First-principles data

Task: estimate the GW (G₀W₀@PBE) result for Ga2AlPAs2 in P3m1 (+0.5% biaxial strain in the (0001) plane).
Answer: calculated minimum direct band gap 1.417 eV

In the lab, unstrained Ga0.5In0.5P (alloy, F-43m) shows a band gap of 1.85 eV (direct).
Q: What does GGA-PBE give for InGaP2 in P3m1 (-1% uniaxial strain along [1-100])?
A: The calculated minimum direct band gap is 0.549 eV.